{"formula": "Co", "sg": "P63/mmc", "case": "cleavage through a sheet of interstitial He in the (0001) plane, 4.78 He per nm² or 1 per 4 primitive cells of the plane, neutral cell, cut between atomic planes 1.98 Å apart", "xc": "r2SCAN+rVV10 on rescaled PBEsol geometries", "remark": "not checked against measurements", "rigid ΔW_sep per He atom (doped minus pure crystal) [eV]": -2.05, "critical cleavage stress σc for rigid separation, estimated at the PBEsol peak-stress opening [GPa]": 24.0, "relative shift of the maximum traction from the pure-crystal value, estimated at the opening of maximum traction in PBEsol [%]": -34.9}